DFT results

At the r2SCAN+rVV10 level, non-crystalline Al–Hf–Sr–O (29.7 at.% Al, 5.9 at.% Hf, 4 at.% Sr and 60.4 at.% O) (remark: a learned potential made the glass) shows a harmonic heat capacity (100 K) of 0.182 J/(g K), a harmonic heat capacity (150 K) of 0.295 J/(g K), a harmonic heat capacity (200 K) of 0.393 J/(g K), a harmonic heat capacity (250 K) of 0.472 J/(g K), a harmonic heat capacity (300 K) of 0.534 J/(g K) and a harmonic heat capacity (400 K) of 0.618 J/(g K).

At the r2SCAN+rVV10 level, amorphous Y51Zr29Lu12Ti8 oxide (remark: a learned potential made the glass) shows a harmonic heat capacity (500 K) of 0.491 J/(g K) and a harmonic heat capacity (600 K) of 0.505 J/(g K).

At the DFT (r2SCAN) level, a-WNbSi (atomic ratio W:Nb:Si = 57:12:31) (remark: a learned potential made the glass) shows a harmonic heat capacity (100 K) of 0.113 J/(g K), a harmonic heat capacity (150 K) of 0.145 J/(g K), a harmonic heat capacity (200 K) of 0.164 J/(g K), a harmonic heat capacity (250 K) of 0.175 J/(g K), a harmonic heat capacity (300 K) of 0.181 J/(g K) and a harmonic heat capacity (400 K) of 0.189 J/(g K).

At the r2SCAN+rVV10 level, amorphous Zr58Ta30Si12 oxide (remark: a learned potential made the glass) shows a harmonic heat capacity (500 K) of 0.472 J/(g K) and a harmonic heat capacity (600 K) of 0.490 J/(g K).

At the r2SCAN+rVV10 level, non-crystalline Hf–Si–O (20.7 at.% Hf, 12.7 at.% Si and 66.7 at.% O) (remark: a learned potential made the glass) shows a harmonic heat capacity (100 K) of 0.136 J/(g K), a harmonic heat capacity (150 K) of 0.204 J/(g K), a harmonic heat capacity (200 K) of 0.260 J/(g K), a harmonic heat capacity (250 K) of 0.303 J/(g K), a harmonic heat capacity (300 K) of 0.337 J/(g K) and a harmonic heat capacity (400 K) of 0.385 J/(g K).

At the r2SCAN+rVV10 level, non-crystalline GeAsTeSe (atomic ratio Ge:As:Te:Se = 11:14:27:48) (remark: a learned potential made the glass) shows a harmonic heat capacity (500 K) of 0.270 J/(g K) and a harmonic heat capacity (600 K) of 0.271 J/(g K).

According to DFT (r2SCAN), melt-quenched amorphous Au9Cu21Mg70 (remark: a learned potential made the glass) has a harmonic heat capacity (100 K) of 0.315 J/(g K), a harmonic heat capacity (150 K) of 0.403 J/(g K), a harmonic heat capacity (200 K) of 0.447 J/(g K), a harmonic heat capacity (250 K) of 0.470 J/(g K), a harmonic heat capacity (300 K) of 0.484 J/(g K) and a harmonic heat capacity (400 K) of 0.499 J/(g K).

According to r2SCAN+rVV10, non-crystalline BCN:H (47 at.% B, 7 at.% C, 41 at.% N and 5 at.% H, 2.951 g/cc) (remark: a learned potential made the glass) has a harmonic heat capacity (100 K) of 0.0998 J/(g K), a harmonic heat capacity (150 K) of 0.249 J/(g K), a harmonic heat capacity (200 K) of 0.434 J/(g K), a harmonic heat capacity (250 K) of 0.627 J/(g K), a harmonic heat capacity (300 K) of 0.811 J/(g K) and a harmonic heat capacity (400 K) of 1.12 J/(g K).

According to r2SCAN+rVV10, amorphous Ta59Bi41 oxide (remark: a learned potential made the glass) has a harmonic heat capacity (100 K) of 0.129 J/(g K), a harmonic heat capacity (150 K) of 0.178 J/(g K), a harmonic heat capacity (200 K) of 0.216 J/(g K), a harmonic heat capacity (250 K) of 0.244 J/(g K), a harmonic heat capacity (300 K) of 0.264 J/(g K) and a harmonic heat capacity (400 K) of 0.291 J/(g K).

According to r2SCAN+rVV10, non-crystalline In–Sn–O (29.9 at.% In, 8.4 at.% Sn and 61.7 at.% O) (remark: a learned potential made the glass) has a harmonic heat capacity (100 K) of 0.164 J/(g K), a harmonic heat capacity (150 K) of 0.237 J/(g K), a harmonic heat capacity (200 K) of 0.292 J/(g K), a harmonic heat capacity (250 K) of 0.333 J/(g K), a harmonic heat capacity (300 K) of 0.362 J/(g K) and a harmonic heat capacity (400 K) of 0.398 J/(g K).

At the r2SCAN+rVV10 level, non-crystalline SiC1.917N1.25 (2.791 g/cc) (remark: a learned potential made the glass) shows a harmonic heat capacity (500 K) of 1.06 J/(g K) and a harmonic heat capacity (600 K) of 1.16 J/(g K).

According to r2SCAN+rVV10, amorphous Sn37In31Si23Hf9 oxide (remark: a learned potential made the glass) has a harmonic heat capacity (100 K) of 0.163 J/(g K), a harmonic heat capacity (150 K) of 0.243 J/(g K), a harmonic heat capacity (200 K) of 0.305 J/(g K), a harmonic heat capacity (250 K) of 0.353 J/(g K), a harmonic heat capacity (300 K) of 0.390 J/(g K) and a harmonic heat capacity (400 K) of 0.439 J/(g K).

At the r2SCAN+rVV10 level, non-crystalline GeTeS (atomic ratio Ge:Te:S = 40:27:33) (remark: a learned potential made the glass) shows a harmonic heat capacity (500 K) of 0.327 J/(g K) and a harmonic heat capacity (600 K) of 0.330 J/(g K).

According to r2SCAN+rVV10, non-crystalline Zn–Ga–In–Al–O (14.1 at.% Zn, 12.8 at.% Ga, 9.9 at.% In, 6 at.% Al and 57.2 at.% O) (remark: a learned potential made the glass) has a harmonic heat capacity (100 K) of 0.208 J/(g K), a harmonic heat capacity (150 K) of 0.301 J/(g K), a harmonic heat capacity (200 K) of 0.374 J/(g K), a harmonic heat capacity (250 K) of 0.429 J/(g K), a harmonic heat capacity (300 K) of 0.470 J/(g K) and a harmonic heat capacity (400 K) of 0.523 J/(g K).

According to r2SCAN+rVV10, non-crystalline SbTeS (atomic ratio Sb:Te:S = 21:14:65) (remark: a learned potential made the glass) has a harmonic heat capacity (500 K) of 0.376 J/(g K) and a harmonic heat capacity (600 K) of 0.380 J/(g K).

At the r2SCAN+rVV10 level, non-crystalline Ta–Hf–Y–O (14.2 at.% Ta, 10.3 at.% Hf, 7.7 at.% Y and 67.7 at.% O) (remark: a learned potential made the glass) shows a harmonic heat capacity (500 K) of 0.359 J/(g K) and a harmonic heat capacity (600 K) of 0.371 J/(g K).

According to r2SCAN+rVV10, amorphous Si49Y30Al21 oxynitride with 32% N (remark: a learned potential made the glass) has a harmonic heat capacity (500 K) of 0.744 J/(g K) and a harmonic heat capacity (600 K) of 0.785 J/(g K).

At the r2SCAN+rVV10 level, non-crystalline Al–Hf–O–N (21.8 at.% Al, 19.3 at.% Hf, 34.2 at.% O and 24.7 at.% N) (remark: a learned potential made the glass) shows a harmonic heat capacity (500 K) of 0.436 J/(g K) and a harmonic heat capacity (600 K) of 0.455 J/(g K).

At the r2SCAN+rVV10 level, non-crystalline SiN:H (30.8 at.% Si, 43.4 at.% N and 25.8 at.% H, 2.3 g/cc) (remark: a learned potential made the glass) shows a harmonic heat capacity (100 K) of 0.215 J/(g K), a harmonic heat capacity (150 K) of 0.389 J/(g K), a harmonic heat capacity (200 K) of 0.553 J/(g K), a harmonic heat capacity (250 K) of 0.701 J/(g K), a harmonic heat capacity (300 K) of 0.828 J/(g K) and a harmonic heat capacity (400 K) of 1.02 J/(g K).

According to r2SCAN+rVV10, non-crystalline Ti–Ta–Al–O (17 at.% Ti, 11.5 at.% Ta, 3.5 at.% Al and 68 at.% O) (remark: a learned potential made the glass) has a harmonic heat capacity (500 K) of 0.533 J/(g K) and a harmonic heat capacity (600 K) of 0.554 J/(g K).

According to DFT (r2SCAN), a-Ca7Zr2Mg (remark: a learned potential made the glass; the alloy has partly unmixed) has a harmonic heat capacity (100 K) of 0.392 J/(g K), a harmonic heat capacity (150 K) of 0.451 J/(g K), a harmonic heat capacity (200 K) of 0.476 J/(g K), a harmonic heat capacity (250 K) of 0.488 J/(g K), a harmonic heat capacity (300 K) of 0.495 J/(g K) and a harmonic heat capacity (400 K) of 0.502 J/(g K).

At the r2SCAN+rVV10 level, non-crystalline GeSe (atomic ratio Ge:Se = 48:52) (remark: a learned potential made the glass) shows a harmonic heat capacity (100 K) of 0.230 J/(g K), a harmonic heat capacity (150 K) of 0.275 J/(g K), a harmonic heat capacity (200 K) of 0.295 J/(g K), a harmonic heat capacity (250 K) of 0.306 J/(g K), a harmonic heat capacity (300 K) of 0.313 J/(g K) and a harmonic heat capacity (400 K) of 0.319 J/(g K).

At the r2SCAN+rVV10 level, amorphous Al77La23 oxide (remark: a learned potential made the glass) shows a harmonic heat capacity (500 K) of 0.694 J/(g K) and a harmonic heat capacity (600 K) of 0.726 J/(g K).

At the r2SCAN+rVV10 level, non-crystalline Zr–Ta–La–O (20.9 at.% Zr, 6.6 at.% Ta, 5.6 at.% La and 66.8 at.% O) (remark: a learned potential made the glass) shows a harmonic heat capacity (500 K) of 0.452 J/(g K) and a harmonic heat capacity (600 K) of 0.466 J/(g K).

According to r2SCAN+rVV10, non-crystalline GeTeSe (atomic ratio Ge:Te:Se = 15:45:40) (remark: a learned potential made the glass) has a harmonic heat capacity (100 K) of 0.189 J/(g K), a harmonic heat capacity (150 K) of 0.217 J/(g K), a harmonic heat capacity (200 K) of 0.229 J/(g K), a harmonic heat capacity (250 K) of 0.236 J/(g K), a harmonic heat capacity (300 K) of 0.240 J/(g K) and a harmonic heat capacity (400 K) of 0.244 J/(g K).

At the r2SCAN+rVV10 level, non-crystalline Si–Y–Al–O (17.5 at.% Si, 13.1 at.% Y, 5.8 at.% Al and 63.5 at.% O) (remark: a learned potential made the glass) shows a harmonic heat capacity (500 K) of 0.733 J/(g K) and a harmonic heat capacity (600 K) of 0.771 J/(g K).

At the r2SCAN+rVV10 level, non-crystalline B–O–Ba–Al (26.8 at.% B, 57.9 at.% O, 10.5 at.% Ba and 4.7 at.% Al) (remark: a learned potential made the glass) shows a harmonic heat capacity (500 K) of 0.687 J/(g K) and a harmonic heat capacity (600 K) of 0.734 J/(g K).

At the r2SCAN+rVV10 level, non-crystalline Hf–Al–Ta–Zr–O (24 at.% Hf, 5.4 at.% Al, 2.7 at.% Ta, 1.7 at.% Zr and 66.2 at.% O) (remark: a learned potential made the glass) shows a harmonic heat capacity (500 K) of 0.359 J/(g K) and a harmonic heat capacity (600 K) of 0.372 J/(g K).

At the r2SCAN+rVV10 level, non-crystalline Si–Al–O (19.8 at.% Si, 16.2 at.% Al and 64 at.% O) (remark: a learned potential made the glass) shows a harmonic heat capacity (100 K) of 0.252 J/(g K), a harmonic heat capacity (150 K) of 0.412 J/(g K), a harmonic heat capacity (200 K) of 0.549 J/(g K), a harmonic heat capacity (250 K) of 0.663 J/(g K), a harmonic heat capacity (300 K) of 0.758 J/(g K) and a harmonic heat capacity (400 K) of 0.897 J/(g K).

According to r2SCAN+rVV10, non-crystalline GeAsTeS (atomic ratio Ge:As:Te:S = 36:28:26:10) (remark: a learned potential made the glass) has a harmonic heat capacity (500 K) of 0.293 J/(g K) and a harmonic heat capacity (600 K) of 0.295 J/(g K).

According to r2SCAN+rVV10, amorphous As50Sb14Se36 (remark: a learned potential made the glass) has a harmonic heat capacity (100 K) of 0.213 J/(g K), a harmonic heat capacity (150 K) of 0.253 J/(g K), a harmonic heat capacity (200 K) of 0.271 J/(g K), a harmonic heat capacity (250 K) of 0.281 J/(g K), a harmonic heat capacity (300 K) of 0.287 J/(g K) and a harmonic heat capacity (400 K) of 0.293 J/(g K).

At the r2SCAN+rVV10 level, amorphous Ge15In15Te70 (remark: a learned potential made the glass) shows a harmonic heat capacity (100 K) of 0.173 J/(g K), a harmonic heat capacity (150 K) of 0.192 J/(g K), a harmonic heat capacity (200 K) of 0.200 J/(g K), a harmonic heat capacity (250 K) of 0.205 J/(g K), a harmonic heat capacity (300 K) of 0.207 J/(g K) and a harmonic heat capacity (400 K) of 0.209 J/(g K).